DFT results

Task: estimate the r2SCAN result for P substituting for B in cubic BAs (space group F-43m) (1 in 27).
Answer: unit-cell parameter a 4.810 Å, average nearest-neighbor distance at the 4-coordinate dopant site 2.322 Å and relative variation of the volume per atom 1.676 %

Task: estimate the r2SCAN result for SnGe5Si8 (space group Cm).
Answer: unit-cell parameter a 17.26 Å, length of lattice vector b 3.955 Å and cell parameter along the c axis 9.685 Å

Q: What does r2SCAN give for Sr3Al2P4 (space group C2/c)?
A: The unit-cell parameter a is 13.20 Å, the length of lattice vector b is 10.18 Å and the cell parameter along the c axis is 6.681 Å.

Q: What does r2SCAN give for ordered BaAg2Sb0.5As1.5 (space group P-4m2)?
A: The unit-cell parameter a is 4.618 Å and the cell parameter along the c axis is 11.41 Å.

Task: estimate the r2SCAN result for MgTiIrPt (space group I-4m2).
Answer: unit-cell parameter a 4.167 Å, cell parameter along the c axis 6.917 Å, calculated density 12.71 g cm⁻³, average nearest-neighbour interatomic distance 2.707 Å and closest atom–atom distance 2.707 Å

Q: What does r2SCAN give for a Br-on-Te substitution (site 3 of 3) in Ba2MnTe3 (space group Pnma) (1 in 24) (remark: not the ground state)?
A: The unit-cell parameter a is 9.799 Å, the length of lattice vector b is 4.761 Å, the cell parameter along the c axis is 19.05 Å, the mean shortest interatomic distance from the doping site is 2.666 Å and the relative variation of the volume per atom is -0.653 %.

Q: What does r2SCAN give for Ag7Cu2 (space group P-3m1)?
A: The unit-cell parameter a is 2.861 Å and the cell parameter along the c axis is 20.42 Å.

Task: estimate the r2SCAN result for Sb substituting for P in BaAu2P4 (space group Fddd) (1 in 16).
Answer: unit-cell parameter a 6.486 Å, length of lattice vector b 9.160 Å, cell parameter along the c axis 22.44 Å, average nearest-neighbor distance at the 3-coordinate dopant site 2.569 Å and relative variation of the volume per atom 2.135 %